Calculated properties

According to r2SCAN+rVV10, a free-standing (001) film of 6 cation layers cut from polar orthorhombic (Pca21) ZrO2 (polar axis c, at +1.5% biaxial strain, bare, faces named by its polarization as cut) (remark: not checked against measurements; the film left that phase as it relaxed, and what it became depends on the search) has an average cation Bader charge in cation layer 1 (counted from the positive polar surface) of 2.58 e, an average cation Bader charge in cation layer 2 (counted from the positive polar surface) of 2.66 e, an average cation Bader charge in cation layer 3 (counted from the positive polar surface) of 2.67 e, an average cation Bader charge in cation layer 4 (counted from the positive polar surface) of 2.67 e, an average cation Bader charge in cation layer 5 (counted from the positive polar surface) of 2.66 e and an average cation Bader charge in cation layer 6 (counted from the positive polar surface) of 2.58 e.
At the r2SCAN+rVV10 level, an unsupported (010) nanosheet comprising 6 cationic layers of antipolar Pbca-HfO$_{2}$ (indexed using lattice parameters 10.0, 5.2 and 5.0 Å, applied biaxial strain of -1.5%, nothing adsorbed) (remark: not checked against measurements) shows a cation Bader charge averaged over cation layer 1 on both sides (layer 1 = outermost) of 2.57 e, a cation Bader charge averaged over cation layer 2 on both sides (layer 1 = outermost) of 2.65 e and a cation Bader charge averaged over cation layer 3 on both sides (layer 1 = outermost) of 2.65 e.
At the r2SCAN+rVV10 level, an unsupported MgO(110) film (NaCl structure, Fm-3m, 10 cation layers) ((2×2) cell, 2 HCl(ads)/50 Å² on each side) (remark: not checked against measurements) shows a cation Bader charge averaged over cation layer 1 on both sides (layer 1 = outermost) of 1.66 e, a cation Bader charge averaged over cation layer 2 on both sides (layer 1 = outermost) of 1.67 e, a cation Bader charge averaged over cation layer 3 on both sides (layer 1 = outermost) of 1.67 e, a cation Bader charge averaged over cation layer 4 on both sides (layer 1 = outermost) of 1.67 e and a cation Bader charge averaged over cation layer 5 on both sides (layer 1 = outermost) of 1.67 e.
At the r2SCAN+rVV10 level, a polar o-phase (Pca21) Hf$_{0.5}$Zr$_{0.5}$O$_{2}$ (111) film with 5 layers of metal ions and vacuum on both sides (polar direction c, Hf/Zr/Hf/Zr plane sequence, per 45 Å² cell the positive face gains 1 F⁻ and the negative face an equal number of H⁺) (remark: not checked against measurements) shows an average cation Bader charge in cation layer 1 (counted from the positive polar surface) of 2.66 e, an average cation Bader charge in cation layer 2 (counted from the positive polar surface) of 2.67 e, an average cation Bader charge in cation layer 3 (counted from the positive polar surface) of 2.67 e, an average cation Bader charge in cation layer 4 (counted from the positive polar surface) of 2.68 e and an average cation Bader charge in cation layer 5 (counted from the positive polar surface) of 2.65 e.
According to r2SCAN+rVV10, a free-standing brookite TiO$_{2}$(100) slab with 6 cation layers (Miller indices refer to a 9.2 × 5.4 × 5.1 Å cell, 1 O per 28 Å² cell on each surface replaced by 2 Cl each) (remark: not checked against measurements) has a cation Bader charge averaged over cation layer 1 on both sides (layer 1 = outermost) of 2.22 e, a cation Bader charge averaged over cation layer 2 on both sides (layer 1 = outermost) of 2.35 e and a cation Bader charge averaged over cation layer 3 on both sides (layer 1 = outermost) of 2.35 e.
At the r2SCAN+rVV10 level, a free-standing α-PbO$_{2}$-type (Pbcn) SnO$_{2}$(110) slab with 6 cation layers (indices defined for lattice constants 4.7, 5.7, 5.2 Å, nothing adsorbed) (remark: not checked against measurements) shows a cation Bader charge averaged over cation layer 1 on both sides (layer 1 = outermost) of 2.52 e, a cation Bader charge averaged over cation layer 2 on both sides (layer 1 = outermost) of 2.60 e and a cation Bader charge averaged over cation layer 3 on both sides (layer 1 = outermost) of 2.60 e.